First-principles data

Q: What does DFT (r2SCAN) give for Y₂Ni₂Sn (P4/mbm, tetragonal)?
A: The formation energy per atom is -0.57 eV atom⁻¹.

Task: estimate the DFT (r2SCAN) result for Mg6Zn2Ga (Immm).
Answer: formation energy per atom -0.07 eV atom⁻¹

Task: estimate the DFT (r2SCAN) result for Sc5Rh3 (Cmmm).
Answer: formation energy per atom -0.72 eV atom⁻¹

Task: estimate the DFT (r2SCAN) result for Na₂In₃Ge (Cm, monoclinic).
Answer: formation energy per atom -0.21 eV atom⁻¹

Q: What does DFT (r2SCAN) give for Au₄Sn₃ (I4̄3d, cubic)?
A: The formation energy per atom is -0.03 eV atom⁻¹.

Task: estimate the DFT (r2SCAN) result for ScMgRh2 (P4/mmm).
Answer: formation energy per atom -0.83 eV atom⁻¹

Q: What does DFT (r2SCAN) give for La₂RuGa₆ (Fm3̄m, cubic)?
A: The formation energy per atom is -0.65 eV atom⁻¹.

Q: What does DFT (r2SCAN) give for Fr₅ReO₆ (C2/m, monoclinic)?
A: The formation energy per atom is -1.68 eV atom⁻¹.

Q: What does DFT (r2SCAN) give for MnFe₃Co₄ (Im3̄m, cubic)?
A: The formation energy per atom is -0.23 eV atom⁻¹.

Q: What does DFT (r2SCAN) give for Ag₄Zn₈Ge (Pmm2, orthorhombic)?
A: The formation energy per atom is 0.06 eV atom⁻¹.

Q: What does DFT (r2SCAN) give for Sr₈Rh₅ (Pm3̄m, cubic)?
A: The formation energy per atom is -0.10 eV atom⁻¹.

Task: estimate the DFT (r2SCAN) result for Ti₂IrIn (P4/mmm, tetragonal).
Answer: formation energy per atom -0.61 eV atom⁻¹

Task: estimate the r²SCAN+rVV10 result for Cs₃SrMg₂Cl₉ (P3̄m1, trigonal).
Answer: formation energy per atom -2.46 eV atom⁻¹

Task: estimate the r²SCAN+U result for Mo2O2(PO4)(P2O7) (P-1).
Answer: formation energy per atom -2.23 eV atom⁻¹

Task: estimate the DFT (r2SCAN) result for Sc₃Ni₆Zn₂ (Im3̄m, cubic).
Answer: formation energy per atom -0.46 eV atom⁻¹

Q: What does DFT (r2SCAN) give for SrPt₄Au₈ (I4/mmm, tetragonal)?
A: The formation energy per atom is -0.24 eV atom⁻¹.